DFT results

Crystal, System, Method, Remark, Harmonic wavenumber [cm^-1]
amorphous SiO₂ with a surface OH density of 4.1 nm⁻², "band of the Si-O stretch of O bonded to Hf and Si (mixed with the antisymmetric Hf-O stretch of O bonded to Hf and Si; the lower in wavenumber of 2 such; one mode per cell) at the reacting site before the step (O)2HfCl2* + H2O → (O)2HfCl(OH)* + HCl (earlier: HfCl4 binds at O-H and loses Cl as HCl, then the grafted group loses Cl as HCl to another O-H), 1.5 nm² supercell", rev-vdW-DF2, "such values missed their lab check in r2SCAN+rVV10; one small patch, and a learned potential made the glass", 981